DFT results

Calculations on amorphous Ti0.8Er0.2O1.63N0.18 on monolayer MoS2 with dielectric-dependent PBE0 (remark: a learned potential made the glass; this method failed its lab check; 4f levels left out) yield a calculated gate dielectric bandgap of 4.065 eV. With dielectric-dependent PBE0, we obtain for amorphous In0.7Sc0.3O1.29N0.14 on Si (remark: a learned potential made the glass; this method failed its lab check) a calculated gate dielectric bandgap of 2.848 eV. With dielectric-dependent PBE0, we obtain for a La0.7Si0.3O1.65/GaN stack (remark: a learned potential made the glass) a calculated gate dielectric bandgap of 6.034 eV. Calculations on a Ga2O3/SiGe stack with dielectric-dependent PBE0 (remark: a learned potential made the glass; this method failed its lab check) yield a calculated gate dielectric bandgap of 4.686 eV.